With r2SCANh, we obtain for the (010) surface of CdPbAsP in Cc (12.9 Å film) an ionization potential of 5.3 eV. Calculations on a slab cut parallel to the (010) plane of BeHg4Te5 (ca. 9 Å thick, in the ordered crystal's own setting, outermost Te sites occupied by S) with GAM yield an ionization potential of 5.3 eV.